First-principles data

KCo₂SbAs (I4mm, No. 107) (-2.25% uniaxial strain parallel to [001]) was studied in GGA-PBEsol, where its mean atomic volume equals 20.3 Å^3/atom.